Computed values

HSE06 predicts that the (11-20) surface of Mg3MnH7 (P63/mmc) (ending in half a plane of H over Mg3MnH3, from the bulk band edges) has an electron affinity (EA) of 1.74 eV. r²SCAN predicts that a neutral Ge vacancy in Zn2GeSiP4 (I-4) (Ge-rich) (remark: ends as P on Ge's site beside a vacancy of P) has an energy of formation of 2.82 eV. r2SCAN with HSE06 band edges predicts that C on O's site in Mg3WO6 (R-3) (site 18f at 0.02 0.19 0.89) (remark: further charges may be stable) has a PL band width W(300 K) for hole capture by the +1 state of 0.82 eV. r2SCAN+U predicts that a (01-12)-oriented surface of RhFe$_{3}$Zn$_{2}$O$_{8}$ (R-3m) (terminated by a half-occupied layer of Zn, with Fe$_{2}$O$_{4}$ beneath, from the bulk band edges) has an electron affinity (EA) of 3.91 eV. r2SCAN with HSE06 band edges predicts that a substitutional Pr impurity at the K site (PrK) in KBOF$_{2}$ (P2$_{1}$/c) (crystallographic site 4e, x/a = 0.35, y/b = 0.72, z/c = 0.85) (remark: further charges may be stable; 4f levels left out) has a (+2/+1) double donor level above the valence band of 5.37 eV, a (+2/+1) double donor level below the conduction band of 2.74 eV, a (+1/0) donor level above the valence band of 6.97 eV and a (+1/0) donor level below the conduction band of 1.14 eV. HSE06 gives a random alloy of Ba$_{0.35}$Sr$_{0.65}$WO$_{4}$ (I4$_{1}$/a) a computed band gap with SOC of 6.11 eV and a computed band-gap bowing of 0.10 eV. r²SCAN gives a (10-11) slab of LiNO3 (R-3c) (terminated by half a plane of LiO2, with NO beneath) a computed E$_{g}$,surf of 3.41 eV. r2SCAN with HSE06 band edges predicts that a substitutional S impurity at the N site (SN) in w-BN (P6$_{3}$mc) has a no. of unpaired e⁻ (charge +1) of 0.00, a no. of unpaired e⁻ (charge 0) of 1 and a no. of unpaired e⁻ (charge -1) of 0.00. r2SCAN+rVV10 predicts that a (110)-oriented surface of TaCs2Cl6 (Fm-3m, No. 225) (terminated by 2 Cl over Cs2TaCl2) has an on-site magnetic moment μ of the outermost Ta atoms of 0.53 Bohr magnetons. r2SCAN with HSE06 band edges predicts that a substitutional Mg impurity at the Al site (Mg$_{\mathrm{Al}}$) in VAlO$_{4}$ (P-1) (most favourable growth environment for this defect, position 2i, (x, y, z) = (0.46, 0.38, 0.71)) (remark: further charges may be stable) has an E$_{form}$ at the VBM (q = +1) of 2.17 eV, an E$_{form}$ at the VBM (q = 0) of 1.90 eV and an E$_{form}$ at the VBM (q = -1) of 3.06 eV. r²SCAN gives a (01-12)-oriented surface of 57R-SiC (terminated by C (out of Si$_{4}$C$_{4}$), with SiC (out of Si$_{3}$C$_{3}$), a half-occupied layer of Si$_{4}$C$_{4}$, a half-occupied layer of Si$_{4}$C$_{4}$, Si$_{4}$C$_{4}$, Si$_{3}$C$_{3}$ (out of Si$_{4}$C$_{4}$) and Si$_{3}$C$_{3}$ beneath, from the bulk band edges) an electron affinity (EA) of 3.77 eV. Experiment gives SiC (4H, P63mc) an electron affinity of 3.2 eV. r²SCAN predicts that a (100)-oriented surface of NaCl (NaCl-terminated, with NaCl beneath) has a surface energy γ of 0.20 J/m^2. In experiments on the (100) surface of NaCl (Fm-3m), the surface energy is 0.3 J/m² ((100) face, 298 K). PBE0 gives the C-La pair (CAl–LaAl) in alpha-Al$_{2}$O$_{3}$ (remark: C_Al–La_Al(+3) may not be converged; the host may rearrange around C_Al–La_Al(+3)) a pairing energy for C$_{\mathrm{Al}}^{+2}$ + La$_{\mathrm{Al}}^{+1}$ -> (C$_{\mathrm{Al}}$–La$_{\mathrm{Al}}$)$^{+3}$ (> 0 is attractive) of 0.58 eV. r2SCAN with HSE06 band edges predicts that As on Si's site in KSi2P3 (C2/c) (site 8f at 0.22 0.44 0.63) has an E$_{ZPL}$ (hole capture, initial charge 0) of 1.39 eV, a Franck–Condon shift for hole capture at charge 0 of 0.16 eV, an average phonon energy for hole capture in charge state 0 of 40 meV, a lower limit on the Huang–Rhys factor for hole capture by a center of charge 0 of 3.9, a classical activation energy for non-radiative capture of a hole by the defect with charge 0 of 2.41 eV and a luminescence band maximum for radiative capture of a hole by the defect with charge 0 of 1.23 eV. r2SCAN with HSE06 band edges gives Si vacancy in NaLi3SiO4 (I41/a) (remark: further charges may be stable) a (0/-1) acceptor level above the valence band of 3.09 eV, a (0/-1) acceptor level below the conduction band of 3.38 eV, a (-1/-2) double acceptor level above the valence band of 3.13 eV, a (-1/-2) double acceptor level below the conduction band of 3.34 eV, a (-2/-3) triple acceptor level above the valence band of 3.70 eV and a (-2/-3) triple acceptor level below the conduction band of 2.78 eV. r2SCAN with HSE06 band edges predicts that a substitutional Li impurity at the Cd site (LiCd) in Zn$_{3}$CdS$_{4}$ (P-43m) (under the most favorable growth conditions for the defect) (remark: further charges may be stable) has a formation energy for E$_{F}$ in the middle of the band gap of -0.06 eV. r2SCAN+rVV10 gives Zr$_{3}$Te$_{2}$ (I4/mmm) an average volume per atom of 25.6 Å3/atom. HSE06 gives a random alloy of CuIn0.5Sc0.5O2 (R-3m) a computed band gap with SOC of 2.64 eV, a computed min. direct E$_{g}$ (sampled k-points) of 4.09 eV and a computed band-gap bowing of 0.97 eV. r2SCAN with HSE06 band edges predicts that Cl on O's site in ZnSO4 (Pnma) (site 4c at 0.13 0.25 0.77) (remark: By its imaginary polar vibration the perfect crystal would distort at 0 K, and these numbers are for the undistorted form) has a (+1/-1) transition level above the valence band of 3.22 eV and a (+1/-1) transition level below the conduction band of 3.01 eV. r²SCAN predicts that a (101)-oriented surface of CrV$_{2}$Ge (P4$_{2}$/mmc) (terminated by 2 V, with VCr beneath) has an E$_{vac}$ − E$_{F}$ of 4.48 eV. r2SCAN with HSE06 band edges predicts that a substitutional Mg impurity at the Al site (MgAl) in andalusite (Al$_{2}$SiO$_{5}$) (crystallographic site 4e, x/a = 0, y/b = 0, z/c = 0.24) (remark: further charges may be stable) has an emission FWHM at 300 K for electron capture in charge state 0 of 0.85 eV. HSE06 gives a (110)-oriented surface of Au$_{2}$SrO$_{4}$ (I4$_{1}$/a) (terminated by a half-occupied layer of Au, with O beneath, from the bulk band edges) an electron affinity (EA) of 4.20 eV. r2SCAN with HSE06 band edges gives an In self-interstitial (In$_{\mathrm{i}}$) in InBi$_{3}$O$_{6}$ (R-3) (remark: further charges may be stable) a (+3/+1) transition level above the valence band of 1.98 eV and a (+3/+1) transition level below the conduction band of 1.41 eV. r²SCAN gives a (11-20)-oriented surface of delafossite ScAgO$_{2}$ (ScAgO2-terminated, with ScAgO2 beneath, from the bulk band edges) a VBM depth below vacuum of 4.95 eV. r²SCAN predicts that a (001)-oriented surface of NiCu$_{2}$F$_{5}$ (Cmcm) (Cu-terminated, with F beneath) has an E$_{vac}$ − E$_{F}$ of 5.66 eV. r²SCAN predicts that a (001)-oriented surface of Mg$_{7}$Sr$_{6}$H$_{26}$ (C2/m) (terminated by 2 H, with 2 Mg beneath, from the bulk band edges) has an electron affinity (EA) of 1.96 eV. HSE06 predicts that a (10-10)-oriented surface of 2H-MnBaO$_{3}$ (P6$_{3}$/mmc) (Ba-terminated, with O beneath, from the bulk band edges) has an electron affinity (EA) of 1.37 eV. r2SCAN with HSE06 band edges predicts that a substitutional vanadium impurity at the Mg site in cubic Mg$_{3}$N$_{2}$ (remark: further charges may be stable) has a (+3/+2) triple donor level above the valence band of 1.42 eV, a (+3/+2) triple donor level below the conduction band of 1.34 eV, a (+2/+1) double donor level above the valence band of 1.93 eV and a (+2/+1) double donor level below the conduction band of 0.82 eV. r2SCAN with HSE06 band edges gives a Se-on-O antisite defect (SeO) in YBO$_{2}$Se (Cmc2$_{1}$) (4a position (0, 0.12, 0.52), optimal growth conditions for forming this defect) an E$_{form}$ at the VBM (q = +2) of 0.78 eV, an E$_{form}$ at the VBM (q = +1) of 0.84 eV, an E$_{form}$ at the VBM (q = 0) of 1.55 eV, an E$_{form}$ at the VBM (q = -1) of 4.60 eV and an E$_{form}$ at the VBM (q = -2) of 8.61 eV. r²SCAN gives a neutral Al vacancy in ScAlN2 (Pmc21) (Al-rich) an energy of formation of 8.18 eV. r²SCAN gives a (110)-oriented surface of Co$_{3}$ScC (Pm-3m) (terminated by a half-occupied layer of Co, with ScCoC beneath) an E$_{vac}$ − E$_{F}$ of 4.13 eV. r²SCAN gives the (130) surface of Sc4C2As (Cmcm) (ending in As over Sc) an E$_{vac}$ − E$_{F}$ of 3.48 eV.